Formula, Space group, System, Theory, Result
macedonite (lead titanate), -, "(110)-plane biaxial strain: +3%, cell clamped out of plane", GW (G0W0 from LDA), calculated electronic band gap 3.3 eV
TiCoP, Pnma, -, DFT-PBE, cell volume per atom 12 A^3/atom